Task: estimate the GGA-PBEsol result for MoZn5 (P-62m).
Answer: K_0 124 GPa

Q: What does GGA-PBEsol give for Pd2In (C2/m, No. 12)?
A: The K_0 is 157 GPa.

Q: What does GGA-PBEsol give for Hf6AlGaN (P3m1, No. 156)?
A: The K_0 is 131 GPa.

Task: estimate the r²SCAN result for AgGaS2 (P-4m2, No. 115) (in the AgGaSe2 lattice).
Answer: K_0 32 GPa
Measurements on unstrained AgGaS2 (chalcopyrite, I-42d) find a bulk modulus of 67 GPa.

Task: estimate the MACE-MPA-0 (machine-learned potential) result for SrZn4Ge3 (P4/mmm, No. 123).
Answer: K_0 55 GPa

Task: estimate the LDA result for CoNi2Zn (P4/mmm, No. 123).
Answer: K_0 218 GPa

Q: What does MACE-MPA-0 (machine-learned potential) give for VS (I41md, No. 109) (in the NbS lattice)?
A: The K_0 is 32 GPa.

Q: What does r²SCAN give for IrPb (P63/mmc, No. 194)?
A: The K_0 is 142 GPa.

Task: estimate the PET-MAD-S 1.6 (machine-learned potential) result for ordered In0.6Ga0.4Sb (C2/m, No. 12).
Answer: K_0 53 GPa

Q: What does r²SCAN give for CrAl3 (I4/mmm)?
A: The K_0 is 101 GPa.

Task: estimate the PET-MAD-S 1.6 (machine-learned potential) result for Ta6HfRu (I4/mmm, No. 139).
Answer: K_0 163 GPa

Task: estimate the r²SCAN result for BaRa2Sc3Si3H3 (R3, No. 146).
Answer: K_0 38 GPa

Task: estimate the MACE-MPA-0 (machine-learned potential) result for Ni4Cu3 (I4/mmm, No. 139).
Answer: K_0 166 GPa

Task: estimate the GGA-PBEsol result for ordered Cd0.6Zn0.4Se (I-4m2, No. 119).
Answer: K_0 57 GPa

Q: What does PET-MAD-S 1.6 (machine-learned potential) give for Ca3NbAu4 (P4/mmm, No. 123)?
A: The K_0 is 69 GPa.

Q: What does MACE-MPA-0 (machine-learned potential) give for Fe8GaP4 (I4/m, No. 87)?
A: The K_0 is 133 GPa.

Task: estimate the PET-OMat-S (machine-learned potential) result for Mg2Cd2SSe2Te (Amm2).
Answer: K_0 43 GPa

Q: What does r²SCAN give for Mg3Zn4Te7 (Cm, No. 8) (in the Cd3Zn4Te7 lattice)?
A: The K_0 is 41 GPa.

Task: estimate the HSE result for Ta6WSi (Pm-3, No. 200).
Answer: K_0 217 GPa

Q: What does GGA-PBEsol give for Cu2Cr3SbS8 (R-3m, No. 166)?
A: The K_0 is 96 GPa.

Task: estimate the PET-OMat-S (machine-learned potential) result for SrMg2Zn2 (I4/mmm).
Answer: K_0 32 GPa

Task: estimate the PET-OMat-S (machine-learned potential) result for CePdAs2 (P4/nmm, No. 129).
Answer: K_0 95 GPa

Task: estimate the SevenNet-l3i5 (machine-learned potential) result for Ba2SrCl6 (P-62m, No. 189).
Answer: K_0 34 GPa

Q: What does LDA give for RbBrF6 (R-3m, No. 166)?
A: The K_0 is 34 GPa.